Computed values

Co₈Li₃ZnGe₄ (space group I4/mmm) / HSE06 (remark: doubtful: it includes the strain energy of another functional's geometry) / energy of mixing from Co2ZnGe and Co2LiGe in the P4/mmm structure: -36.00 meV/atom